First-principles data

a-InGaZnO4 model prepared by cooling at 3 K/ps, In atom (neighbours O at 2.11, 2.12, 2.15, 2.22, 2.24 and 2.42 Å; nearest metal Zn at 2.93 Å; 4.68 Å from the defect) at an O vacancy (charge +1; the missing O was bonded to 1 Ga and 3 Zn; nearest metals Ga at 1.9 Å, Zn at 2.1 Å, Zn at 2.8 Å, Zn at 3.1 Å and Ga at 3.3 Å) / r²SCAN (remark: a learned potential made the glass; it may ionize in a larger cell; this form is never the stable one in HSE06) / s contribution to the local spin moment in the PAW sphere: 0.002 electrons / p component of the local spin magnetization in the PAW sphere: 0.001 electrons / l = 2 spin population in the atom's PAW augmentation sphere: 0.000 electrons